First-principles data

r2SCAN+rVV10 run on Li2AgScBr6 in R3 finished: energy of formation = -1.54 eV per atom
r2SCAN+rVV10 run on Yb2Cl3 in C2/m finished: energy of formation = -2.31 eV per atom
DFT-r2SCAN run on CoRuTe4 in P21/c finished: energy of formation = -0.24 eV per atom
DFT-r2SCAN run on SrIrGeSi2 in I4mm finished: energy of formation = -0.63 eV per atom